Calculated properties

When interstitial Ta (Ta_i) in TaSi2 (space group P6_222) is calculated with r²SCAN (remark: not checked against measurements; a lower path may exist), the migration volume (along c) is 1.3 Å³, the Vineyard attempt frequency (along c) is 67 THz and the magnitude of the saddle's imaginary frequency (along c) is 1.2 THz.

We ran r²SCAN on an O atom (bonded to 2 In, 1 Ga and 1 Zn at 1.96 to 2.19 Å) in In-Ga-Zn oxide (amorphous, 2:1:1 metal atomic ratio) (pristine, quenched model 2) (remark: such values missed their lab check; a learned potential made the glass) and found that its quadrupole coupling C_Q of ¹⁷O is -2.01 MHz and its field-gradient asymmetry η is 0.31.